Formula & Space group & Theory & Result \\
\hline
ordered W0.5Mo0.5S1.5Se0.5 & P3m1 & MS2 & computed direct band gap 1.125 eV \\
SnSi5Ge6 & P3m1 & SevenNet-l3i5 (machine-learned potential) & polycrystalline shear modulus in the Voigt-Reuss-Hill approximation 29.83 GPa; Young's modulus E in the Hill approximation 78.10 GPa; elastic modulus C11 112.7 GPa; elastic modulus C12 49.82 GPa; elastic modulus C13 41.82 GPa; elastic modulus C33 121.4 GPa \\